DFT results

Formula & Space group & experimental value & Functional & Remark & Magnetization M [μB/atom] \\
\hline
Co3O4 & Fd-3m & - & rev-vdW-DF2 & in its own antiferromagnetic order & 0.0 \\
Gd$_4$GaSbS$_9$ & Aea2, no. 41 & - & DFT-PBEsol & in its own antiferromagnetic order & 0.0 \\
rock-salt NbC & - & - & DFT-PBE & - & 0.0 \\
FeB-type MnB & Pnma, no. 62 & saturation moment per atom = 0.96 μB & RPBE & - & 1.0 \\
PdCrO$_2$ delafossite & - & - & DFT-r2SCAN & in its own antiferromagnetic order & 0.0 \\
hexagonal Mn$_5$Si$_3$ & - & - & MS2 & - & 0.1 \\
CeRh$_3$ & Pm-3m, no. 221 & - & HSEsol & - & 0.0 \\
CdI2-type VCl$_2$ & P-3m1, no. 164 & - & r²SCAN-L & in its own antiferromagnetic order & 0.0 \\
SrFe$_{12}$O$_{19}$ & P6$_3$/mmc, no. 194 & saturation moment per atom = 0.616 μB (M-type, magnetoplumbite, single crystal, 0 K) & DFT-PBE & in its own antiferromagnetic order & 0.0 \\
spinel CdCr2Se4 & Fd-3m & saturation moment per atom = 0.854 μB (spinel) & vdW-DF2 & - & 0.9 \\
Ba2CuTeO6 & C2/m & - & PBE0 & in its own antiferromagnetic order & 0.0 \\
UAl$_3$ & Pm-3m, no. 221 & - & BLYP & in its own antiferromagnetic order & 0.0 \\
Ca2Fe2O5 & Pnma & - & revPBE & in its own antiferromagnetic order & 0.0 \\
rhombohedral TiF3 & R-3c & - & rVV10 & - & 0.2 \\
USi$_3$ & Pm-3m, no. 221 & - & r²SCAN+rVV10 & in its own antiferromagnetic order & 0.0 \\
NaCrSi2O6 & C2/c & - & r²SCAN+D4 & - & 0.3 \\